Task: estimate the GGA-PBE result for Cu4AlGa3O8 (P-3m1, trigonal) ((0001) biaxial strain, ε∥ = +2.4%, ε⊥ = 0).
Answer: E_strain 11.09 meV atom⁻¹ and mean in-plane stress σ∥ (positive = tensile) 6.666 GPa